formula, space group, method, E_form [eV/atom]
BaYPdTe3, Cmcm, r²SCAN+rVV10, -1.46